Formula; Case; Functional; Theoretical electronic band gap [eV]
dwornikite (H₂NiSO₅); +2% strain applied along the [001] axis; HSE; 5.22